First-principles data

According to a collision-limit estimate on PBE0-D3(BJ) with Lindemann falloff, the gas-phase reaction SiH3Br → SiH2Br + H (remark: not checked against measurements) has a log10 of the upper-bound first-order rate constant (s⁻¹) at 300 °C under 100 Pa of N2 of -18.7.
At the transition-state theory on optB88-vdW//r²SCAN+rVV10 level, Mo(CO)6 adsorbed on a full inhibitor layer of butylphosphonic acid (bound by BuPO3H2 + OH* → PC4H10O3* + H2O; 5.4 per nm²), less one molecule per cell, on amorphous Al2O3 with 7.2 OH/nm² (slab cell with a surface area of 1.11 nm²) (remark: not checked against measurements; one patch of a glass that a learned potential made; the reference layer relaxed to a lower form; the slab has a lower form; with estimated vibrations) shows an activation energy for molecular desorption from the Arrhenius equation at 250 °C of 0.72 eV, a log10(k_des/s⁻¹) for molecular desorption at 150 °C of 7.8, a log10(k_des/s⁻¹) for molecular desorption at 250 °C of 9.5 and a log10(k_des/s⁻¹) for molecular desorption at 350 °C of 10.6.